Calculated properties

r²SCAN run on Pt8CuAg3Ga4 (Immm) finished: DOS within ~0.4 eV of E_F = 0.253 states/eV per atom, mixing energy relative to Pt2CuGa and Pt2AgGa in the I4/mmm structure = -0.988 meV atom⁻¹
HSE06 run on Ag4Au3Pt (P-1), V_Ag⁰ center (next to 6 Ag, 5 Au and 1 Pt), supercell of 32 atoms finished: DOS within ~0.4 eV of E_F = 0.272 states/eV per atom
LDA run on Mg2InGa (P4/mmm), Zn substituting for In, 8.33% Zn (remark: doubtful) finished: DOS within ~0.4 eV of E_F = 0.347 states/eV per atom
r²SCAN run on ZnAu4Sr2Ge3 (P-4m2), V_Ge⁰ center (4-fold site), supercell of 30 atoms finished: DOS within ~0.4 eV of E_F = 0.408 states/eV per atom
AM05 run on Ga5Pd (I4/mcm), Ni_Pd center, 1 in every 4 substituted (remark: doubtful) finished: DOS within ~0.4 eV of E_F = 0.251 states/eV per atom
TASK run on InAuRh2 (P4/mmm), Ga_Au center, 12.5% Ga-doped finished: DOS within ~0.4 eV of E_F = 0.732 states/eV per atom
r2SCAN+SOC run on ZnPd6La2 (P-3m1) finished: DOS within ~0.4 eV of E_F = 0.239 states/eV per atom
r²SCAN run on Ni2W3N (P4132), C_N center, 1 in every 4 substituted finished: DOS within ~0.4 eV of E_F = 0.619 states/eV per atom